First-principles data

crystal, system, functional, remark, "segregation energy relative to the film centre, negative if favourable [eV per Nb]"
free-standing (100) slab of polar orthorhombic (Pca21) HfO2 with 6 cation layers, "polar axis c, 1×2 cell, bare, doped with 1 Nb for Hf and 1 N for O per 51 Å² cell, dopants in the second cation layer", one-shot HSE06 on r2SCAN+rVV10 orbitals and geometries, the same calculation in r2SCAN+rVV10 missed its lab check; the doped film is only metastable; the doped film is only metastable with the dopants in the middle, -0.183